## Mn2NbO3(PO4) (space group Cm)
r2SCAN+U results
phonon cutoff frequency: 1112 1/cm
maximum ω_LO(Γ): 1112 1/cm
average phonon wavenumber: 413 1/cm
Debye temperature from the first moment of the phonon density of states: 791 K
maximum phonon gap: 102 1/cm
zero-point energy (ZPE): 76.7 meV atom⁻¹

## CdO2Zn (space group #31), at 300 K
r2SCAN meta-GGA results
median MFP of heat-carrying phonons: 33 nm
median group velocity of heat-carrying phonons: 2.2 km/s
median τ of heat-carrying phonons: 16 ps

## defect chalcopyrite CdAl2S4 (space group I-4), holes
r2SCAN + spin-orbit coupling results
Seebeck coefficient α for a doping density of 1e+18/cm³ at 300 K: 766 μV K⁻¹
Seebeck coefficient α for a doping density of 1e+19/cm³ at 300 K: 568 μV K⁻¹
Seebeck coefficient α for a doping density of 1e+20/cm³ at 300 K: 371 μV K⁻¹
Seebeck coefficient α for a doping density of 1e+21/cm³ at 300 K: 183 μV K⁻¹

## Ir4Sc3Sn (space group #166)
r2SCAN meta-GGA results
absolute value of the spin moment μ_S at the Ir site (SOC included): 0.22 μ_B
total spin magnetic moment with spin-orbit coupling: 0.77 μB per formula unit

## CuFSSr (space group #129), electrons
r2SCAN + spin-orbit coupling results
Seebeck coefficient α for a doping density of 1e+18/cm³ at 300 K: -363 μV K⁻¹
Seebeck coefficient α for a doping density of 1e+19/cm³ at 300 K: -177 μV K⁻¹
Seebeck coefficient α for a doping density of 1e+20/cm³ at 300 K: -52 μV K⁻¹

## Sc2Cu2In (space group P4/mbm)
r2SCAN meta-GGA results
pressure coefficient of the highest-frequency mode: 4.5 cm-1/GPa
mode Grüneisen parameter of the highest-frequency phonon: 1.73
γ_min for phonon modes with ω ≥ 50 cm-1: 0.9
incompressibility: 93 GPa

## BGa2O6Y (space group #15), holes
HSE06 + spin-orbit coupling results
Seebeck coefficient α for a doping density of 1e+18/cm³ at 900 K: 832 μV K⁻¹
Seebeck coefficient α for a doping density of 1e+19/cm³ at 900 K: 634 μV K⁻¹
Seebeck coefficient α for a doping density of 1e+20/cm³ at 900 K: 436 μV K⁻¹
Seebeck coefficient α for a doping density of 1e+21/cm³ at 900 K: 242 μV K⁻¹

## Pt2RbS3 (space group #166), electrons
HSE06 + spin-orbit coupling results
Seebeck coefficient α for a doping density of 1e+18/cm³ at 300 K: -528 μV K⁻¹
Seebeck coefficient α for a doping density of 1e+19/cm³ at 300 K: -331 μV K⁻¹
Seebeck coefficient α for a doping density of 1e+20/cm³ at 300 K: -151 μV K⁻¹
Seebeck coefficient α for a doping density of 1e+21/cm³ at 300 K: -42 μV K⁻¹